interstitial-type O defect near the boundary of non-crystalline ZrO$_2$ on non-crystalline Al$_2$O$_3$, 2.7 Å into the amorphous Al2O3 from interface 1, bonded to 1 Al + 1 O at charge +2, bonded to 2 Al + 1 Zr at charge -2 by r2SCAN (remark: one site in one model; not converged with the cell's size; its depth differs with its charge; the same calculation in HSE06 missed its lab check) → (0/-1) charge transition level above the a-ZrO$_2$ VBM 0.54 eV, (-1/-2) charge transition level above the a-ZrO$_2$ VBM 1.03 eV
interstitial-type O defect near the boundary of non-crystalline ZrO$_2$ on non-crystalline SiO$_2$, 0.8 Å into the amorphous ZrO2 from interface 1, bonded to 2 O at charge +2, bonded to 3 Zr at charge -2 by HISS (remark: one site in one model; a metastable level in HSE06; the defect moves or rebonds away from this site; its depth differs with its charge; the same calculation in HSE06 missed its lab check) → (+1/0) charge transition level above the a-ZrO$_2$ VBM 1.58 eV